We ran r2SCAN on Co7Pt2B in Cmcm and found that its net magnetic moment is 1.34 μB/atom.